Computed values

| compound | symmetry | system | functional | remark | result |
|---|---|---|---|---|---|
| CuAu-I ordered InGaAs2 | P-4m2 | S on As's site next to a vacancy of Ga, In and Ga in alternate (001) planes (the real alloy is mostly random), charge -2, atom: As with 1 Ga at 2.43 Å and 2 In at 2.59 Å, 2.2 Å from the defect | r2SCAN ΔSCF | such values missed their lab check; one k-point can split like atoms by about 0.3 eV | core-level As 3d binding-energy shift (relative to the perfect crystal) -1.01 eV; initial-state part of the As 3d shift (relative to the perfect crystal) -0.96 eV; final-state (screening) part of the As 3d shift (relative to the perfect crystal) -0.05 eV |
| Al<sub>2</sub>O<sub>3</sub> on the As-terminated In<sub>0.5</sub>Ga<sub>0.5</sub>As(001) surface | - | As atom (bonded to 1 Al at 2.42 Å, 1 Ga at 2.45 Å and 1 In at 2.62 Å; 4.9 Å from the defect's centre; 0.7 Å into the In0.5Ga0.5As from the interface) at an O vacancy (charge 0; 1.0 Å into the amorphous Al2O3 from the interface) in a stack | r2SCAN ΔSCF on HSE06 geometries | atoms' shifts narrowly missed their lab check; one small model of the interface; the alloy is an ordered stand-in; includes a wider rearrangement of the stack | core-level As 3d binding-energy shift (relative to the same atom without the defect) -0.69 eV |
| tetragonal GeO<sub>2</sub> | - | arsenic-arsenic pair (As<sub>Ge</sub>–As<sub>Ge</sub>), charge 0, atom: As with 6 O at 1.77 to 1.89 Å, part of the defect | HSE06 ΔSCF on r2SCAN geometries | such values missed their lab check | core-level As 3d binding-energy shift (relative to As on Ge's site at charge +1) -0.85 eV |